Calculated properties

## O interstitial near the amorphous HfO2/amorphous In2O3 interface, 0.3 Å into the amorphous HfO2 from interface 2, bonded to 1 Hf + 2 O at charge +2, bonded to 3 Hf at charge -2
HSE06 hybrid DFT results
remark: one site in one model; includes a wider rearrangement of the stack; its depth differs with its charge; this method missed its lab check
(0/-2) charge transition level above the a-In2O3 VBM: 1.79 eV
separation between the amorphous In2O3 conduction-band edge and the 0/-2 trap level, E_C − E_t: 0.25 eV
(0/-2) charge transition level above the a-HfO2 VBM: 1.79 eV
separation between the amorphous HfO2 conduction-band edge and the 0/-2 trap level, E_C − E_t: 3.76 eV